Computed values

transition-state theory on r²SCAN+rVV10 (no better than guessing on published processes) run on TiN(111), with a full layer of F in the places of the next N versus amorphous SiO2 with 4.1 OH per nm², initial uptake of tricarbonyl(trimethylenemethane)ruthenium after the inhibitor (dimethylamino)trimethylsilane (100 Pa; a layer with a one-molecule gap in each cell wherever it stays), precursor at 10 Pa (remark: this method missed its lab check on sticking probabilities; first steps on ideal surfaces, not a film's selectivity; one patch of a glass that a learned potential made; the limits are for a further step that takes 1 s or no time; the reference surface relaxed to a lower form; the slab has a lower form; this approach missed its lab check on selectivity; uptake on F-covered TiN may be too high; uptake on SiO2 is rough) finished: lower limit of log10 of the uptake rate on F-covered TiN over that on SiO2 (250 °C) = -2.4, upper limit of log10 of the uptake rate on F-covered TiN over that on SiO2 (250 °C) = -0.6